Simulation summary

P41212 SiO2(100)/Fm-3m GeTe(110) heterointerface / r2SCAN+rVV10 with HSE06 band edges / ΔE_v (film relative to the substrate) -4.28 eV / ΔE_c (film relative to the substrate) 3.00 eV